DFT results

- tetragonal AgCuSr (I-4m2, no. 119): r²SCAN average volume per atom 24.7 Å³ per atom
- Co4Pt3 (I4/mmm): r²SCAN calculated energy gap 0.00 eV